Computed values

reaction RhCp(CO)2* + O* → Rh(CO)2* + cyclo[CH(O)CHCHCHCH]* on Rh(211) precovered with 7.9 O per nm², surface cell area 1.78 nm²
functional: r2SCAN+rVV10//rev-vdW-DF2
remark: the same calculation in rev-vdW-DF2 missed its lab check on clean surfaces' barriers; the layer rearranges into a higher form than its reference, and a lower one may exist; an adsorbate's ring lies on the surface, and has nearly left its metal; the slab's lower magnetic state isn't used
activation barrier from the separately adsorbed reactants: 1.51 eV